formula & system & theory & remark & result \\
\hline
silicon & $\mathrm{Ga_{Si}}$–$\mathrm{C_{i}}$, charge -1, Cs symmetry, local vibrational mode: the 2nd highest of 3 & PBEsol at r2SCAN's lattice & - & harmonic mode frequency ω (64-site supercell, Brillouin zone sampled at one point) 740 1/cm \\
α-cristobalite SiO$_2$(101) slab bearing 4.9 single silanols (≡Si-OH) per square nanometer of surface & loss peak (mostly the bend of OH bonded to Si) in the infrared difference spectrum (after less before, reacting groups only, field normal to the surface, 20 cm-1 line width) of the step O-Hf(C5H5)(NMe2)2* → O-HfH(C5H5)(NMe2)* + MeN=CH2 (earlier: HfCp(NMe2)3 binds at O-H and loses NMe2 as HNMe2), cell area 1.6 nm² & r2SCAN+rVV10 & such values missed their lab check in r2SCAN+rVV10; the product may have lower forms & harmonic normal-mode frequency 1187 1/cm \\